* KF$_2$ (R$\bar{3}$m): DFT-HSE06 calculated lowest direct bandgap 2.670 eV
* HfSiC$_2$ (Pmn2$_1$): mBEEF (remark: doubtful: it includes the strain energy of another functional's geometry) ΔE$_f$ -0.27 eV atom⁻¹
* In$_2$Ga$_2$As$_3$Sb (P3m1), +0.8% uniaxial strain parallel to [1$\bar{1}$00]: DFT-r2SCAN lowest q = 0 optical phonon frequency ν$_{opt}$ (minus sign if imaginary) 30.75 cm-1
* InGa3PSb3 (Pmm2): PET-OMat-S (machine-learned potential) (remark: without LO-TO splitting) top zone-centre optical mode 287 cm-1